Calculated properties

r2SCAN+rVV10 run on In2CsBr3 (Pmc21) finished: electron effective mass along [001] = 0.36 m_0, electron effective mass along a = 0.43 m_0, electron m* (∥ b) = 1.7 m_0
r2SCAN+rVV10 run on AlYSe3 (Cm) finished: electron m* (∥ b) = 0.28 m_0, m_e* (8° from [001]) = 2.2 m_0, electron effective mass at 8° from the normal to the bc plane = 14 m_0
r2SCAN meta-GGA run on Ag2BaO4 (I41/a) finished: m_e* (∥ ab) = 14 m_0, electron effective mass along [001] = 6.0 m_0
r2SCAN+rVV10 run on NdOI (P4/nmm) finished: m_e* (∥ ab) = 1.3 m_0, electron effective mass along [001] = 1.1 m_0
r2SCAN+rVV10 run on PtSe2Br6 (P-1) finished: m_e* at 8° from [1−10] = 0.22 m_0, electron effective mass at 10° from c* = 1.1 m_0, m_e* at 10° from [110] = 7.5 m_0
r2SCAN meta-GGA run on La3O4At (P4/mmm) finished: m_e* (∥ ab) = 1.3 m_0, electron effective mass along [001] = 1.3 m_0
r2SCAN+rVV10 run on ReK2Cl5F (I4mm) finished: m_e* (∥ ab) = 9.4 m_0
r2SCAN+rVV10 run on Rb2Tl2Se3 (C2/m) finished: electron m* (∥ b) = 0.31 m_0, electron effective mass at 26° from c* = 0.69 m_0, m_e* at 6° from [10−1] = 2.0 m_0